Task: estimate the GLLB-SC result for tetragonal SnSiO4 (I-4) (under uniaxial strain of -3.6% in the [001] direction).
Answer: theoretical E_g 6.49 eV